formula & system & functional & remark & result \\
\hline
SiHCl3 adsorbed on Co/Si-terminated CoSi2(110) & - & rev-vdW-DF2 & some starts fell apart, so it may be short-lived & d(Cl_ads–Co_surf), shortest 2.57 Å; longest Cl-Si bond length in the adsorbate 2.09 Å; intra-adsorbate Si–H bond length 1.48 Å \\
O-vacancy defect in amorphous InGaZnO$_4$ & 168-atom sample no. 8, Fermi level at the conduction band minimum, against ½O2 & HISS & a learned potential made the glass; not checked against measurements; corrected for the glass's own relaxation & defect formation energy at the lowest-energy site, q = +2 3.16 eV \\